First-principles data

1. zincblende ZnTe, Zn vacancy (VZn), in its lowest form at each charge: HSE06 hybrid DFT (remark: the spin is unsure; a charge isn't stable at this strain; not checked against measurements) (0/-1) transition level above the valence band maximum under +2% biaxial (001) in-plane strain, for the lowest-energy orientation 0.417 eV